Computed values

According to DFT-HSE06, Ba2Au (space group P-3m1) has a calculated band gap of 0.00 eV.
According to DFT-HSE06, K<sub>2</sub>La<sub>2</sub>SSe<sub>3</sub> (space group No. 156) has a calculated band gap of 3.10 eV.
Experimentally, unstrained ZnGeN2 (orthorhombic, Pna21) has a band gap of 3.3 eV. According to N12, ZnGeN2 (space group I-42d) (+1% biaxial strain in the (001) plane, other dimensions held) has a calculated band gap of 1.88 eV.
Experimentally, unstrained NbO (NaCl type, Pm-3m) has a band gap of 0 eV (a metal, no gap). According to HSE12s, niobium(II) oxide (space group No. 221) (+1% [111] uniaxial strain) has a calculated band gap of 0.00 eV.
As measured, unstrained AuSn (B8_1, P63/mmc) has a band gap of 0 eV (a metal, no gap). At the DFT-PBEsol level, δ-AuSn (under biaxial strain of +1.2% in the (0001) plane) shows a calculated band gap of 0.00 eV.
According to CAM-B3LYP+SOC, SiGeO<sub>4</sub> (space group No. 15) has a calculated band gap of 9.53 eV.
At the PBEsol+D3 level, AgIn<sub>2</sub>AsS<sub>2</sub> (space group No. 119) shows a calculated band gap of 0.00 eV.
At the evGW0@r2SCAN level, ScCuOS (space group No. 166) shows a calculated band gap of 2.56 eV.
According to DFT (LDA), Cd<sub>2</sub>Al<sub>2</sub>Se<sub>5</sub> (space group No. 164) has a calculated band gap of 0.26 eV.
According to HISS+SOC, LaNiAl<sub>4</sub>Ge<sub>2</sub> (space group No. 166) (under biaxial strain of +2% in the (0001) plane) has a calculated band gap of 0.00 eV.
At the AM05 level, La<sub>6</sub>Al<sub>2</sub>CO (space group No. 225) shows a calculated band gap of 0.00 eV.
At the DFT-HSE06 level, BiSbS<sub>2</sub>O<sub>6</sub>F<sub>2</sub> (space group No. 6) shows a calculated band gap of 4.65 eV.
According to r2SCAN+D3(BJ)-ATM, Mg<sub>2</sub>Ta<sub>2</sub>O<sub>7</sub> (space group No. 227) has a calculated band gap of 3.50 eV.
In the lab, unstrained SrCu2O2 (tetragonal, I41/amd) shows an optical gap of 3.3 eV (direct, approximate). At the DFT-HSE06 level, SrCu<sub>2</sub>O<sub>2</sub> (space group No. 141) (-1% [001] uniaxial strain) shows a calculated band gap of 3.24 eV.
According to M06-SX, SrLaAsS (space group No. 160) has a calculated band gap of 1.37 eV.
At the DFT-PBEsol level, Sc<sub>4</sub>InGaC<sub>2</sub> (space group No. 187) shows a calculated band gap of 0.00 eV.